rhombohedral Au1 Pd1 (No. 166), Pt atom occupying a Pd lattice site (PtPd), +0.8% equibiaxial strain in (0001) ∥ cubic {111}, replacing 1 in every 16 by r²SCAN → density of states within about 0.4 eV of the Fermi level 0.590 states/eV per atom